First-principles data

Formula & Space group & System & Functional & Result \\
\hline
orthorhombic tantalum niobium tungsten selenide TaNb$_2$WSe$_8$ & Pmm2 & - & r2SCAN+D3(BJ) & a-axis lattice constant 3.416 angstrom; cell length b 12.94 angstrom; unit-cell parameter c 5.932 angstrom \\
orthorhombic indium aluminum arsenide In$_4$Al$_3$As$_7$ & Imm2 & - & r2SCAN & a-axis lattice constant 4.183 angstrom; cell length b 29.42 angstrom; unit-cell parameter c 5.901 angstrom \\
Ti24Al8C15P & P3m1 & - & r2SCAN & a-axis lattice constant 6.191 angstrom; unit-cell parameter c 18.66 angstrom \\
Cd5S3Te2 & Cm & P substituting for S (site 3 of 3), 1 in 9 & r2SCAN & a-axis lattice constant 14.45 angstrom; cell length b 4.290 angstrom; unit-cell parameter c 10.71 angstrom; ⟨d$_{NN}$⟩ (dopant site, 4-fold coordination) 2.495 angstrom; volume change per atom 0.054 % \\